| Crystal | System | Method | Remark | Smallest r(Si–Ru) to a substrate atom [Å] | Si-Ru bond length to surface (max) [Å] | z − z(top heavy atom of the adsorbate-free surface) [Å] |
|---|---|---|---|---|---|---|
| bare Ru(0001) slab | Si atom (bonded to 3 Ru of the surface) of reacted SiH2I2 (split into Si (on Ru), 2 × H (on Ru) and 2 × I (on Ru)), surface coverage 0.99 nm⁻² | r2SCAN+rVV10 | other products may be lower | 2.31 | 2.45 | 1.8 |